Within DFT-PBEsol, rhombohedral SnZrCl₆ (R-3) is found to have a bulk elastic modulus of 15 GPa.